DFT results

With HSE06+D3, we obtain for BiYTe<sub>3</sub> (R3m, #160) a magnetic moment of 0.00 Bohr magnetons per atom.